MgY2SiO6 (#148) was studied in PBE0, where its bulk modulus equals 177 GPa.
TiFe2Sn (Fm-3m) (on the lattice of TiRu2Sn) was studied in rSCAN (remark: doubtful), where its net moment equals 0.91 μB/atom.
ZrCo2P2 (#139) was studied in BLYP, where its computed band gap equals 0.00 eV.
Within HSE06, VWS2Te2 (P3m1) (on the lattice of NbWS2Te2) is found to have a density of states within about 0.2 eV of the Fermi level of 0.149 states/eV per atom, a spin polarisation near the Fermi level of 17.78 % and a largest spin moment on one atom of 1.454 μB.
Within SCAN0, Mg3HgO4 (#65) is found to have a computed smallest direct gap of 3.567 eV.
Within optB88-vdW, MoRuCu (#107) is found to have a volume of 13.9 Å³/atom.
ScHfN2 (#194) was studied in PBEsol, where its volume equals 11.3 Å³/atom.
Within MACE-MPA-0 (machine-learned potential), AgGaTe2O8 (#12) (remark: without LO-TO splitting) is found to have a top optical phonon of 762 cm-1.